Cu2ZnSiSe4 (Pc) by HSE06 with spin-orbit coupling → computed band gap 1.9 eV; vs measured: band gap 2.22 eV (wurtz-kesterite, direct)
Cd3Te2Br2 (P-4m2) by r2SCAN+rVV10 → computed band gap 1.4 eV
Mg$_3$BN$_3$ (magnesium boron nitride) (P4/mmm, no. 123) by r2SCAN meta-GGA → computed band gap 0.7 eV
(AsH$_3$)(H$_2$S)$_7$(As$_4$S$_4$)$_4$ (P1, no. 1) by an optimally tuned hybrid with spin-orbit coupling → computed band gap 3.4 eV
Mg2Zr3Sn3N (P63/mcm) by r2SCAN meta-GGA → computed band gap 0.0 eV
Li$_3$InSb$_2$ (I$\bar{4}$2d, no. 122) by HSE06 with spin-orbit coupling → computed band gap 1.1 eV
Sr$_8$ON$_4$ (F$\bar{4}$3m, no. 216) by r2SCAN+rVV10 → computed band gap 0.5 eV
Ca$_2$Ag$_4$Sn$_3$GeCl$_{16}$ (P1, no. 1) by HSE06 hybrid DFT → computed band gap 3.3 eV
Ho$_3$Sc$_2$Ga$_3$O$_{12}$ (Ia$\bar{3}$d, no. 230) by r2SCAN meta-GGA (remark: 4f levels left out) → computed band gap 4.4 eV
Y$_5$Ge$_4$Se$_{14}$ (C2/m, no. 12) by r2SCAN meta-GGA → computed band gap 0.0 eV
Zn$_2$PtO$_4$ (Cm, no. 8) by r2SCAN meta-GGA → computed band gap 1.6 eV
Cd$_6$Te$_5$S (P31m, no. 157) by r2SCAN+rVV10 → computed band gap 1.1 eV